Computed values

Calculations on Sr3Ag2Mg2P4 in P-3m1, no. 164 with DFT-r2SCAN (remark: without LO-TO splitting) yield a top optical phonon of 345 cm⁻¹.
With vdW-DF, we obtain for BaMg2AgAu in I4mm, no. 107 a density of states within about 0.2 eV of the Fermi level of 0.486 states/eV per atom.
Calculations on Rh5Cd in P4/mmm, no. 123 (-1.2% uniaxial deformation along [110]) with DFT-PBEsol yield a volume of 14 Å³ per atom.
Calculations on BaSr3Pd in Pm-3m, no. 221 with DFT-r2SCAN yield a Poisson's ratio (Hill average) of 0.267, a longitudinal speed of sound in a polycrystal of 3.023 km/s, a transverse speed of sound in a polycrystal of 1.704 km/s and an elastic Debye temperature of 156.8 K.